Calculated properties

| formula | case | method | remark | result |
|---|---|---|---|---|
| MgZnO2 (Pmc21) with Nb on 3.12% of the Zn sites (6.6×10²⁰ cm⁻³) | ordered alloy, periodic array of neutral dopants, at the undoped r2SCAN lattice, no spin-orbit coupling | r²SCAN | not checked against measurements | magnetic moment per impurity atom 2.01 Bohr magnetons; μ(Nb) 1.48 Bohr magnetons; magnetic moment on the neighbours of Nb 0.12 Bohr magnetons |
| InAlP<sub>2</sub>:Sn (P-4m2, 12.5% of Al sites, [Sn] = 1.4×10²¹ cm⁻³) | ordered alloy, periodic array of neutral dopants, at the undoped r2SCAN lattice, no spin-orbit coupling | r²SCAN | not checked against measurements; its carriers are neither clearly free nor bound | magnetic moment per impurity atom 0.89 Bohr magnetons; μ(Sn) 0.14 Bohr magnetons; magnetic moment on the neighbours of Sn 0.29 Bohr magnetons |
| 2H-MoSe2 (P63/mmc) with I on 2.08% of the Se sites (6.7×10²⁰ cm⁻³) | bulk layered crystal, periodic array of neutral dopants, at the undoped r2SCAN+rVV10 lattice, no spin-orbit coupling | r²SCAN on r²SCAN+rVV10 geometries | not checked against measurements | magnetic moment per impurity atom 0.13 Bohr magnetons; μ(I) 0.00 Bohr magnetons; magnetic moment on the neighbours of I 0.10 Bohr magnetons |
| Fe-doped 2H-WS<sub>2</sub> (P63/mmc) with 4.17% of W sites substituted (7.7×10²⁰ cm⁻³) | bulk layered crystal, periodic array of neutral dopants, at the undoped r2SCAN+rVV10 lattice, site symmetry -6m2, no spin-orbit coupling | r²SCAN on r²SCAN+rVV10 geometries | not checked against measurements; another form is close in energy, and other methods may prefer it | magnetic moment per impurity atom 2.01 Bohr magnetons; μ(Fe) 3.13 Bohr magnetons; magnetic moment on the neighbours of Fe 0.31 Bohr magnetons |
| SiGe (F-43m) at a substitutional Cd doping level of 7.3×10²⁰ cm⁻³ (Ge-site dopant fraction x = 3.12%) | ordered alloy, periodic array of neutral dopants, at the undoped r2SCAN lattice, no spin-orbit coupling | HSE06 on r²SCAN geometries | not checked against measurements; unreliable, as the coarse k-mesh may polarize the carriers falsely; its carriers are neither clearly free nor bound | magnetic moment per impurity atom 2 Bohr magnetons; μ(Cd) 0.17 Bohr magnetons; magnetic moment on the neighbours of Cd 0.35 Bohr magnetons |
| 2H-MoTe2 (P63/mmc) with V on 12.5% of the Mo sites (1.6×10²¹ cm⁻³) | bulk layered crystal, periodic array of neutral dopants, at the undoped r2SCAN+rVV10 lattice, no spin-orbit coupling | HSE06 on r²SCAN+rVV10 geometries | not checked against measurements | magnetic moment per impurity atom 1 Bohr magnetons; μ(V) 1.42 Bohr magnetons; magnetic moment on the neighbours of V -0.45 Bohr magnetons |
| AlN:Te (P63mc, [Te] = 3.0×10²¹ cm⁻³, 6.25% of N sites) | periodic array of neutral dopants, at the undoped r2SCAN lattice, no spin-orbit coupling | TASK on r²SCAN geometries | not checked against measurements; the structure may be peculiar to so small a cell | magnetic moment per impurity atom 1 Bohr magnetons; μ(Te) 0.00 Bohr magnetons; magnetic moment on the neighbours of Te 0.27 Bohr magnetons |
| 4H-SiC (P63mc) with Zn on 2.78% of the C sites (1.3×10²¹ cm⁻³) | periodic array of neutral dopants, site beside 4 Si (hexagonal), at the undoped r2SCAN lattice, site symmetry 3m, no spin-orbit coupling | HSE06 on r²SCAN geometries | not checked against measurements; another form is close in energy, and other methods may prefer it | magnetic moment per impurity atom 1.99 Bohr magnetons; μ(Zn) 0.38 Bohr magnetons; magnetic moment on the neighbours of Zn 0.45 Bohr magnetons |
| SiGe (F-43m) with V on 6.25% of the Ge sites (1.5×10²¹ cm⁻³) | ordered alloy, periodic array of neutral dopants, at the undoped r2SCAN lattice, no spin-orbit coupling | HSE06 on r²SCAN geometries | not checked against measurements; unreliable, as the coarse k-mesh may polarize the carriers falsely; its carriers are neither clearly free nor bound | magnetic moment per impurity atom 3 Bohr magnetons; μ(V) 2.33 Bohr magnetons; magnetic moment on the neighbours of V -0.01 Bohr magnetons |
| heavily Ce-doped In<sub>2</sub>O<sub>3</sub> (Ia-3) with 3.12% substitution on the In sublattice (9.5×10²⁰ cm⁻³) | periodic array of neutral dopants, site beside 6 O, at the undoped r2SCAN lattice, site symmetry 2, no spin-orbit coupling | LAK on r²SCAN geometries | not checked against measurements; another form is close in energy, and other methods may prefer it; dopant states pin the Fermi level, so the carrier count is an estimate | magnetic moment per impurity atom 0.55 Bohr magnetons; μ(Ce) 0.61 Bohr magnetons; magnetic moment on the neighbours of Ce -0.05 Bohr magnetons |